First-principles data

polar orthorhombic (Pca21) Hf0.5Zr0.5O2 with La on 6.25% of the cation sites and compensating vacancies on 1.56% of the O sites, (001) film at +1% biaxial strain, one quasi-random Hf15Zr15La2O63 cell, single domain, axis 1 the long one and 3 along the polarization as counted from fluorite by r²SCAN+rVV10 -> e33 (clamped-ion) 0.58 C m⁻², e33, ionic part -2.39 C m⁻², frozen-ion elastic constant C33 413 GPa
N_O with an additional F near the a-SiO2/a-InGaZnO4 interface, model 2, distance from interface 1 into the amorphous InGaZnO4: 3.5 Å by HISS (remark: one site in one model; a metastable level in HSE06; the glass itself may hold the carrier; includes a wider rearrangement of the stack; the same calculation in HSE06 missed its lab check) -> thermodynamic transition level ε(+1/0) relative to the valence band maximum of amorphous InGaZnO4 3.37 eV, thermodynamic transition level ε(0/-1) relative to the valence band maximum of amorphous InGaZnO4 2.97 eV
the gas-phase reaction Ta(iPr)F4 → TaF4 + iPr by a collision-limit estimate on ωB97M-V//PBE0-D3(BJ) (remark: not checked against measurements) -> log10 k∞ (s⁻¹), upper bound, 200 °C -9.2, log10 k∞ (s⁻¹), upper bound, 300 °C -4.2, log10 k∞ (s⁻¹), upper bound, 400 °C -0.8
a-SiO2 with an OH site density of 4.1 sites/nm², reaction O-H* + Ge2H6 → O-GeH2(GeH3)* + H2, 1.45 nm² surface unit cell by rev-vdW-DF2//r²SCAN+rVV10 (remark: not checked against measurements; one patch of a glass that a learned potential made; the slab has a lower form) -> energy change of reaction from isolated reactants to adsorbed products -0.41 eV, overall reaction energy, separated reactants to separated products -0.40 eV, ΔE_des (gaseous product) 0.01 eV